Calculated properties

Compound	Symmetry	Method	Remark	Result
RbLi2F3	I4/mmm	PET-MAD-S 1.6 (machine-learned potential)	-	shear modulus (Hill average) 21.29 GPa; Young's modulus (Hill average) 56.09 GPa; elastic constant C11 82.10 GPa; elastic constant C12 76.75 GPa; elastic constant C13 14.18 GPa; elastic constant C33 94.52 GPa
AgCo3Mo2	P-6m2	EAM (force field)	without LO-TO splitting	highest zone-center phonon 255 cm⁻¹
Al3Pt	Pm-3m	DFT-r2SCAN	without LO-TO splitting	highest zone-center phonon 359 cm⁻¹
Ti2VW	Fm-3m	DFT-HSE06	-	formation energy -0.03 eV per atom
BrCd2ClF4Rb2	I4mm	r²SCAN+D4	-	static dielectric constant 5.0
O8PdSrV2	P-3	DFT-HSE06	-	volume 13.8 Å³ per atom
CsKH2I4	I422	DFT-PBEsol	-	lowest optical phonon at the zone centre (negative if imaginary) 19.75 cm⁻¹; mean electronic relative permittivity 3.489; long-wavelength refractive index (mean over directions) 1.868; birefringence (extraordinary less ordinary index) -0.276
CNNb2Ru2	Pm	DFT-r2SCAN	-	formation energy -0.25 eV per atom